Computed values

At the RPBE//r²SCAN+rVV10 level, the reaction 1/2 F2(g) → F(surface) on F-adsorbed Rh(111) (θ = 5.4 F/nm², initially adsorbate-free surface) (0.75 nm² surface cell) (remark: r2SCAN+rVV10 missed its lab check; r2SCAN+rVV10's magnetism here may be an artefact) shows a cumulative average reaction energy up to this coverage, starting from zero of -2.17 eV and a ΔEr averaged over the coverage interval starting at 4.0 nm⁻² and ending at this coverage of -2.01 eV.
According to rev-vdW-DF2//r²SCAN+rVV10, the reaction 1/2 H2(g) → H(surface) on 3.7 H/nm² adsorbed on the initially bare 4H-SiC (11-20) surface (1.07 nm² surface cell) (remark: r2SCAN+rVV10 missed its lab check on metals) has a cumulative average reaction energy up to this coverage, starting from zero of -1.21 eV and a ΔEr averaged over the coverage interval starting at 1.9 nm⁻² and ending at this coverage of -1.22 eV.
At the r²SCAN+rVV10 level, the reaction HCl(g) → Cl(surface) + 1/2 H2(g) on Cl-adsorbed β-Si3N4(0001) (rearranged, initially bare, 4.0 atoms/nm²) (1.50 nm² surface cell) (remark: not checked against measurements; a rebuilt layer, which a real surface needn't reach; its edge-sharing tetrahedra may be unusually reactive) shows a cumulative average reaction energy up to this coverage, starting from zero of -1.56 eV.
According to r²SCAN+rVV10, the reaction N(surface) + 3 HF(g) → 3 F(surface) + NH3(g) on initially bare NbN(100), after replacing 2.6 N per nm² by 3 F each (0.78 nm² cell) (remark: not checked against measurements) has a cumulative average reaction energy up to this coverage, starting from zero of -3.80 eV and a ΔEr averaged over the coverage interval starting at 1.3 nm⁻² and ending at this coverage of -3.29 eV.
At the r²SCAN+rVV10 level, the reaction H2O(g) → O(surface) + H2(g) on O-adsorbed Ag(111) (θ = 4.6 O/nm², initially adsorbate-free surface) (0.86 nm² surface cell) (remark: this method missed its lab check; a rebuilt layer, which a real surface needn't reach) shows a cumulative average reaction energy up to this coverage, starting from zero of 1.90 eV.
According to rev-vdW-DF2//r²SCAN+rVV10, the reaction H(surface) + 1/2 F2(g) → F(surface) + 1/2 H2(g) on Ge(111) with top-site H termination (one H per top Ge atom) and 4.8 F per nm² substituted for H (1.25 nm² surface cell) (remark: r2SCAN+rVV10 missed its lab check on metals) has a cumulative average reaction energy up to this coverage, starting from zero of -3.06 eV.
At the r²SCAN+rVV10 level, the reaction HF(g) → HF(surface, split or whole) on rearranged form of bare monoclinic ZrO2(001), after adsorbing 0.9 HF per nm² (1.07 nm² cell) (remark: not checked against measurements) shows a cumulative average reaction energy up to this coverage, starting from zero of -2.75 eV.
At the rev-vdW-DF2//r²SCAN+rVV10 level, the reaction HF(g) → HF(surface, split or whole) on GaN(10-10) whose top Ga and N atoms carry one OH and one H respectively, after adsorbing 8.1 HF per nm² (0.99 nm² surface cell) (remark: not checked against measurements; a rebuilt layer, which a real surface needn't reach) shows a cumulative average reaction energy up to this coverage, starting from zero of -1.02 eV and a ΔEr averaged over the coverage interval starting at 6.1 nm⁻² and ending at this coverage of -0.97 eV.
According to HSE06//r²SCAN+rVV10, the reaction S(g) → S(surface) on silicon (100) surface, initially bare with p(2×2) buckled dimers, with 6.8 × 10¹⁴ S atoms/cm² adsorbed (1.18 nm² surface cell) (remark: r2SCAN+rVV10 missed its lab check on metals; a rebuilt layer, which a real surface needn't reach) has a cumulative average reaction energy up to this coverage, starting from zero of -4.67 eV.
At the RPBE//r²SCAN+rVV10 level, the reaction HF(g) → F(surface) + 1/2 H2(g) on Ir(111) surface with a quarter monolayer of fcc-hollow O ((2×2) ordered) after taking up 15.7 F per nm² (1.02 nm² surface cell) (remark: r2SCAN+rVV10 missed its lab check; a rebuilt layer, which a real surface needn't reach) shows a cumulative average reaction energy up to this coverage, starting from zero of 0.95 eV.
At the rev-vdW-DF2//r²SCAN+rVV10 level, the reaction H2S(g) → S(surface) + H2(g) on S-adsorbed Cu(100) (θ = 15.8 S/nm², initially adsorbate-free surface) (1.01 nm² surface cell) (remark: r2SCAN+rVV10 missed its lab check; a rebuilt layer, which a real surface needn't reach) shows a cumulative average reaction energy up to this coverage, starting from zero of -0.76 eV.
At the rev-vdW-DF2//r²SCAN+rVV10 level, the reaction HCl(g) → Cl(surface) + 1/2 H2(g) on Cl-adsorbed Pd(111) (θ = 11.4 Cl/nm², initially adsorbate-free surface) (0.79 nm² surface cell) (remark: r2SCAN+rVV10 missed its lab check; a rebuilt layer, which a real surface needn't reach; its electronic state is in doubt; r2SCAN+rVV10's magnetism here may be an artefact) shows a cumulative average reaction energy up to this coverage, starting from zero of -0.39 eV.
At the RPBE//r²SCAN+rVV10 level, the reaction I(g) → I(surface) on I-adsorbed Au(100) (θ = 11.9 I/nm², initially adsorbate-free surface) (1.34 nm² surface cell) (remark: r2SCAN+rVV10 missed its lab check; a lower structure may exist; a rebuilt layer, which a real surface needn't reach) shows a cumulative average reaction energy up to this coverage, starting from zero of -1.32 eV.
At the RPBE//r²SCAN+rVV10 level, the reaction HCl(g) → HCl(surface, split or whole) on α-quartz SiO2(10-10) with 7.6 vicinal silanols per nm², after adsorbing 6.1 HCl per nm² (1.31 nm² surface cell) (remark: not checked against measurements) shows a cumulative average reaction energy up to this coverage, starting from zero of -0.01 eV and a ΔEr averaged over the coverage interval starting at 4.6 nm⁻² and ending at this coverage of 0.04 eV.
At the rev-vdW-DF2//r²SCAN+rVV10 level, the reaction HF(g) → HF(surface, split or whole) on (0001) surface of hexagonal La2O3, initially bare, after adsorbing 7.5 HF per square nanometre (1.20 nm² surface cell) (remark: not checked against measurements; a rebuilt layer, which a real surface needn't reach) shows a cumulative average reaction energy up to this coverage, starting from zero of -2.39 eV and a ΔEr averaged over the coverage interval starting at 5.8 nm⁻² and ending at this coverage of -2.61 eV.
At the HSE06//r²SCAN+rVV10 level, the reaction Cl(g) → Cl(surface) on InP(110) surface carrying 10.9 adsorbed chlorine atoms per nm², with no adsorbates beforehand (1.47 nm² surface cell) (remark: r2SCAN+rVV10 missed its lab check on metals; a rebuilt layer, which a real surface needn't reach) shows a cumulative average reaction energy up to this coverage, starting from zero of -2.80 eV.